Simulation summary

VKHSe2O7 in P2_1/m, #11
functional: r2SCAN+U
average Bader charge of K: 0.89 e
average Bader charge of V: 2.16 e
average Bader charge of H: 0.65 e
average Bader charge of Se: 2.09 e
average Bader charge of O: -1.13 e

Al3InZn4Ba2 in P-4m2, #115
functional: r2SCAN
average Bader charge of Ba: 1.19 e
average Bader charge of Zn: -0.74 e
average Bader charge of In: -0.25 e
average Bader charge of Al: 0.28 e

Au2Ge3 in P6_3/mmc, #194
functional: r2SCAN
average Bader charge of Au: -0.65 e
average Bader charge of Ge: 0.43 e

GaZn2Y in Amm2, #38
functional: r2SCAN
average Bader charge of Y: 1.59 e
average Bader charge of Zn: -0.46 e
average Bader charge of Ga: -0.66 e

GaMg2BaSi in I4mm, #107
functional: r2SCAN
average Bader charge of Ba: 1.19 e
average Bader charge of Mg: 1.41 e
average Bader charge of Ga: -1.87 e
average Bader charge of Si: -2.13 e

Sc2NiGeSi in C2/m
functional: r2SCAN
average Bader charge of Sc: 1.52 e
average Bader charge of Ni: -0.79 e
average Bader charge of Ge: -1.57 e
average Bader charge of Si: -0.68 e

SnAgCa in P-6m2, #187
functional: r2SCAN
average Bader charge of Ca: 1.39 e
average Bader charge of Ag: -0.66 e
average Bader charge of Sn: -0.72 e

Au4LaGe2 in Cmmm, #65
functional: r2SCAN
average Bader charge of La: 1.67 e
average Bader charge of Au: -0.45 e
average Bader charge of Ge: 0.06 e